{"compound": "Ti(NH₃)Cl₂ on the N/Ti-terminated (100) surface of TiN", "method": "rev-vdW-DF2", "nearest-neighbour Ti_ads–N_surf distance [Å]": 1.94, "shortest bond between an Ti atom of the adsorbate and an Ti atom of the surface [Å]": 2.79, "nearest-neighbour Cl_ads–Ti_surf distance [Å]": 2.60, "Ti–Cl bond length in the adsorbate [Å]": 2.35, "Ti–N bond length in the adsorbate [Å]": 2.26, "longest nitrogen-hydrogen bond length in the adsorbate [Å]": 1.03}